Calculated properties

HfO2 (amorphous, bare surface), C atom (bonded to 2 H, O and C) of intact adsorbed EtOH, surface coverage 0.84 nm⁻² by PBEsol ΔSCF on r2SCAN+rVV10 geometries (remark: not checked against measurements; one small patch, and a learned potential made the glass; at best metastable, as a reacted form is lower) -> C 1s binding energy shift relative to gas-phase C2H5OH (C bonded to 2 H, O and C) -0.46 eV
α-cristobalite SiO2(101) surface with 4.9 OCH3 groups per nm², C atom (in C2H5S; bonded to 2 H, C and S) of reacted EtSH (split into C3H8S (with CH3 from the slab, with no bond to the surface) and H (on O)), surface coverage 0.61 nm⁻² by PBEsol ΔSCF on r2SCAN+rVV10 geometries (remark: not checked against measurements; other products may be lower) -> core-level C 1s binding-energy shift relative to C bonded to 2 H, C and S in gaseous EtSH -1.21 eV
W(110) (clean surface), C atom (bonded to H and 2 C; one of 2 alike) of intact adsorbed MgCp2, surface coverage 0.88 nm⁻² by RPBE ΔSCF on r2SCAN+rVV10 geometries (remark: not checked against measurements; partly dissociated, with a bond stretched by over 18%) -> core-level C 1s binding-energy shift (relative to C bonded to H, 2 C and Mg in gaseous MgCp2, after adding the adsorbate-free surface's work function) -0.94 eV
TaN(100) (cubic, clean, distorted), C atom (bonded to 2 H and 2 C; 2.7 Å above the adsorbate-free surface's top heavy atom) of intact adsorbed BuSH, surface coverage 0.65 nm⁻² by PBEsol ΔSCF on r2SCAN+rVV10 geometries (remark: not checked against measurements; the thin slab distorts; the surface is metastable, as it has a lower form; the slab is probably too thin, so it may be 0.4 eV off; the hole is probably overscreened in this small cell) -> core-level C 1s binding-energy shift (relative to C bonded to 2 H and 2 C in gaseous BuSH, 1.52 and 1.53 Å from its heavy neighbours, after adding the adsorbate-free surface's work function) -1.28 eV
dimerized Ge(100) (2×1) fully covered by OH/H pairs, one per dimer, with the OH groups in line along one side of the row, C atom (in C5H5Mg; bonded to H, 2 C and Mg; one of 5 alike) of the adsorbed product of the step O-H* + MgCp2 → O-Mg(C5H5)* + CpH, surface coverage 0.78 nm⁻² by PBEsol ΔSCF on r2SCAN+rVV10 geometries (remark: not checked against measurements; the product may have lower forms) -> ΔBE(C 1s) vs. C bonded to H, 2 C and Mg in MgCp2(g) -1.38 eV
monoclinic ZrO2 in P21/c, No. 14, Y substituting for Zr paired with C substituting for O, charge -1, on the O site with 4 Zr at 2.15 to 2.27 Å, atom: C with 1 O at 1.57 Å, 3 Zr at 2.09 to 2.32 Å and 1 Y at 2.44 Å, part of the defect by r2SCAN ΔSCF (remark: such values missed their lab check; less sure, as charge may have moved towards the hole) -> C 1s core-level binding energy shift relative to interstitial C in charge state +4 -9.61 eV, final-state screening term in ΔEB(C 1s) relative to C_i(q = +4) -1.30 eV
Ru(0001) (clean surface), C atom (in C6H5S; bonded to H and 2 C) of reacted PhSH (split into C6H5S (on Ru) and H (on Ru)), surface coverage 0.99 nm⁻² by r2SCAN ΔSCF on r2SCAN+rVV10 geometries (remark: not checked against measurements; other products may be lower) -> core-level C 1s binding-energy shift (relative to C bonded to H and 2 C in gaseous PhSH, C-C 1.39 to 1.40 Å, after adding the adsorbate-free surface's work function) -0.71 eV, initial-state part of the C 1s shift (relative to C bonded to H and 2 C in gaseous PhSH, C-C 1.39 to 1.40 Å, after adding the adsorbate-free surface's work function) 2.21 eV, final-state (screening) part of the C 1s shift (relative to C bonded to H and 2 C in gaseous PhSH, C-C 1.39 to 1.40 Å, after adding the adsorbate-free surface's work function) -2.92 eV
bare anatase TiO2(101), C atom (bonded to 3 H and Si; one of 2 alike) of intact adsorbed SiMe2(NMe2)2, coverage 0.86 per nm² by PBEsol ΔSCF on r2SCAN+rVV10 geometries (remark: not checked against measurements) -> ΔBE(C 1s) relative to C bonded to 3 H and 1 Si in Me2Si(NMe2)2(g) 0.18 eV